When trigonal TiMg2H6 (space group P-3m1) is calculated with r2SCAN meta-GGA, the magnetic moment per atom is 0.00 μ_B/atom.
We ran r2SCAN meta-GGA on orthorhombic Al5Au3Sc2 (space group Cmc21) and found that its magnetic moment per atom is 0.00 μ_B/atom.
We ran r2SCAN meta-GGA on tetragonal Y5As4Se (space group I4/m) and found that its magnetic moment per atom is 0.00 μ_B/atom.
When cubic perovskite strontium metasilicate is calculated with r²SCAN+rVV10, the magnetic moment per atom is 0.00 μ_B/atom.
When cubic CuLi2As (space group F-43m) is calculated with r2SCAN meta-GGA, the magnetic moment per atom is 0.00 μ_B/atom.
When rhombohedral Cu3LiK6Si2As6 (space group R32) is calculated with r²SCAN+rVV10, the magnetic moment per atom is 0.00 μ_B/atom.
We ran r2SCAN meta-GGA on tetragonal IrInNa2S4 (space group P4122) and found that its magnetic moment per atom is 0.00 μ_B/atom.
We ran r²SCAN+U on Pt2TiO6 (space group P-31m) and found that its magnetic moment per atom is 0.00 μ_B/atom.
When Ti2PoO6 (space group Pbcn) is calculated with r²SCANh, the magnetic moment per atom is 0.00 μ_B/atom.
We ran r2SCAN meta-GGA on SrMgMo4O14 (space group P-1) and found that its magnetic moment per atom is 0.00 μ_B/atom.
When CsGaSi7Te12 (space group P1) is calculated with HSE06 hybrid DFT, the magnetic moment per atom is 0.00 μ_B/atom.
We ran HSE06 hybrid DFT on orthorhombic Ge2ON2 (space group Imm2) and found that its magnetic moment per atom is 0.00 μ_B/atom.
We ran r2SCAN meta-GGA on rhombohedral W7AlLiSi13N28 (space group R3) and found that its magnetic moment per atom is 0.00 μ_B/atom.
We ran r2SCAN meta-GGA on vaterite calcium carbonate (Cc model) and found that its magnetic moment per atom is 0.00 μ_B/atom.
We ran r2SCAN meta-GGA on rhombohedral Lu3Tm5O12 (space group R-3) (remark: 4f moments left out) and found that its magnetic moment per atom is 0.00 μ_B/atom.
We ran r2SCAN meta-GGA on rhombohedral ScYLiNaSeS3 (space group R-3m) and found that its magnetic moment per atom is 0.00 μ_B/atom.
When orthorhombic Al2CdSiN4 (space group Pmn21) is calculated with r²SCAN+rVV10, the magnetic moment per atom is 0.00 μ_B/atom.
When tetragonal RuMg3Y2 (space group P4/mmm) is calculated with r2SCAN meta-GGA, the magnetic moment per atom is 0.00 μ_B/atom.
When Ni5BeGeSi (space group Amm2) is calculated with r2SCAN meta-GGA, the magnetic moment per atom is 0.00 μ_B/atom.
We ran r²SCAN+U on monoclinic ordered Cs0.5Na0.5VSi2O6 (space group C2/m) and found that its magnetic moment per atom is 0.00 μ_B/atom.
When orthorhombic Re2BaSi2 (space group Fddd) is calculated with r2SCAN meta-GGA (remark: the magnetic order is undecided), the magnetic moment per atom is 0.27 μ_B/atom.
We ran r²SCAN+rVV10 on orthorhombic AgGeSbO5 (space group Pna21) and found that its magnetic moment per atom is 0.00 μ_B/atom.
When cubic AlTcSc2 (space group Fm-3m) is calculated with r²SCAN+rVV10, the magnetic moment per atom is 0.00 μ_B/atom.
When rhombohedral PtMgAs6 (space group R-3) is calculated with r2SCAN meta-GGA, the magnetic moment per atom is 0.00 μ_B/atom.
We ran r2SCAN meta-GGA on Y3Zn2N4 (space group R-3m) and found that its magnetic moment per atom is 0.00 μ_B/atom.
We ran r2SCAN meta-GGA on GdVO4 (space group I41/amd) and found that its magnetic moment per atom is 0.00 μ_B/atom.
We ran r2SCAN meta-GGA on rhombohedral IrSc6O12 (space group R-3) and found that its magnetic moment per atom is 0.00 μ_B/atom.
When cubic calcium chloride (space group Fm-3m) is calculated with PBE0, the magnetic moment per atom is 0.00 μ_B/atom.
When BeGeN2 (space group P-4m2) is calculated with r2SCAN meta-GGA, the magnetic moment per atom is 0.00 μ_B/atom.
When triclinic VZr11O24 (space group P1) is calculated with r²SCAN+U (remark: the magnetic order is undecided), the magnetic moment per atom is 0.03 μ_B/atom.
We ran r2SCAN meta-GGA on Ti5N2 (space group C2/c) and found that its magnetic moment per atom is 0.00 μ_B/atom.
When tetragonal aluminum arsenide (space group P42/mnm) is calculated with r²SCAN+rVV10, the magnetic moment per atom is 0.00 μ_B/atom.